First-principles data

(110) O2Sr surface in C2/c, terminated by O over Sr | r²SCAN | vacuum work function 5.06 eV
Cu2Se4SiZn in Pmn2_1, Si antisite on the Zn site | r2SCAN with HSE06 band edges (remark: further charges may be stable) | ε(+/2+) − Ev 0.54 eV | Ec − ε(+/2+) 1.14 eV | ε(0/+) − Ev 0.72 eV | Ec − ε(0/+) 0.95 eV
(101) AsCu2PSi2Zr2 surface in P4mm, terminated by a half-occupied layer of As over CuSi | r²SCAN | vacuum work function 4.70 eV
CdZnTe2 in P3m1, Zn vacancy | r2SCAN+rVV10 with HSE06 band edges | unpaired electron number in the q = 0 state 0.00 | unpaired electron number in the q = -1 state 1 | unpaired electron number in the q = -2 state 0.00